DFT results

Hg3Ag in Cmmm; r2SCAN meta-GGA; lowest optical-branch frequency at the BZ center (negative for an imaginary mode): 16.54 1/cm
Pb$_6$SiSn in #156; DFT (PBEsol); formation energy: 0.36 eV atom⁻¹
O$_9$Pb$_3$Ti$_2$Zr in #99; MACE-MPA-0 (machine-learned potential); cell volume per atom: 14.7 Å³/atom
AsGa$_2$In$_3$Sb$_4$ in #160, -0.75% uniaxial deformation along [0001]; DFT (PBEsol); cell volume per atom: 30.8 Å³/atom